Calculated properties

Task: estimate the DD-PBE0 on HSE06 geometries result for a F substitutional on O adjacent to a Ba substitutional on Hf in m-hafnium oxide (charge 0, spin 1/2, on the O site with 3 Hf at a mean 2.08 Å, about C1 symmetry, nucleus: Hf with 8 O at 2.04 to 2.88 Å, 2.16 Å from the atom with the most spin) (remark: this charge is never the stable one).
Answer: ∫(ρ↑ − ρ↓) dV over the atom's Voronoi cell -0.007 electrons